Formula; Space group; Theory; Result
Cs2HfO3; Cmcm, No. 63; r²SCAN; energy spacing of the two uppermost valence bands 0.00 eV
Cu7As; Fm-3m, No. 225; r²SCAN; "imaginary part of the interband dielectric function at 0.5 eV 109; imaginary part of the interband dielectric function at 0.75 eV 94; imaginary part of the interband dielectric function at 1 eV 71; imaginary part of the interband dielectric function at 1.25 eV 38; imaginary part of the interband dielectric function at 1.5 eV 21; imaginary part of the interband dielectric function at 2 eV 12"